DFT results

Task: estimate the DFT-PBEsol result for V<sub>8</sub>CrMo<sub>3</sub> (C2/m) (under biaxial strain of +1% in the (100) plane).
Answer: volume per atom 13 Å³ per atom

Q: What does PBEsol+D3(BJ) give for GaAlPAs (P3m1) (under biaxial strain of -1.5% in the (0001) plane)?
A: The volume per atom is 21 Å³ per atom.

Task: estimate the PET-OMat-S+D3(BJ) (machine-learned potential) result for C<sub>8</sub>H<sub>10</sub> (Pbca) (under biaxial strain of -4.5% in the (100) plane) (remark: doubtful: it relaxed to a cell whose proportions differ from the given one's by over 8%).
Answer: energy relative to the unstrained structure 1.273 meV/atom and half-trace of the in-plane stress tensor (compression negative) -0.412 GPa

Q: What does optB88-vdW give for La<sub>3</sub>Cd<sub>2</sub>Sn<sub>4</sub> (C2/m)?
A: The volume per atom is 30 Å³ per atom.

Q: What does AM05 give for Y<sub>3</sub>Zn<sub>2</sub>Ga (P-3m1) (+2.4% (0001) biaxial strain, out-of-plane dimension fixed)?
A: The theoretical E<sub>gap</sub> is 0.0 eV.

Task: estimate the DFT-PBEsol result for Cd<sub>3</sub>HgS<sub>4</sub> (Pm-3m).
Answer: volume per atom 20 Å³ per atom

Q: What does DFT-PBEsol give for TiZrW2C4 (P2/m)?
A: The volume per atom is 11 Å³ per atom.

Task: estimate the revTPSS result for CdS (R3m).
Answer: theoretical min. direct gap 1.284 eV
In experiments on CdS (greenockite, P63mc), the band gap is 2.4 eV.